When CaHfO3 (calcium hafnium oxide) (Cmcm) is calculated with DFT-r2SCAN, the calculated energy gap is 3.63 eV.
We ran DD-RSH-CAM with spin-orbit coupling on CaBAsO5 (C2/c) and found that its calculated energy gap is 6.36 eV.
We ran G0W0 with spin-orbit coupling on Ca3GeSe2S2 (Cm) and found that its calculated energy gap is 1.70 eV.
When 3C-carborundum (F-43m) is calculated with GW (G0W0@r²SCAN), the calculated energy gap is 2.57 eV. Experimentally, SiC (F-43m) has a band gap of 2.3 eV (β, sphalerite, 298 K).